DFT results

Task: estimate the r2SCAN meta-GGA result for an In atom (neighbours O at 2.11, 2.15, 2.15 and 2.24 Å; nearest metal Ga at 3.08 Å; 2.11 Å from the defect) with the most spin in its sphere at an O vacancy (charge +1; the missing O was bonded to 1 In and 3 Ga; nearest metals Ga at 2.1 Å, In at 2.1 Å, Ga at 2.2 Å, Ga at 2.4 Å and Ga at 3.2 Å) in amorphous In-Ga oxide (In:Ga = 1:2) (remark: a learned potential made the glass; it may ionize in a larger cell; this form is never the stable one in HSE06).
Answer: net s spin on the atom (in its PAW sphere) 0.133 electrons, net p spin on the atom (in its PAW sphere) 0.066 electrons and net d spin on the atom (in its PAW sphere) 0.007 electrons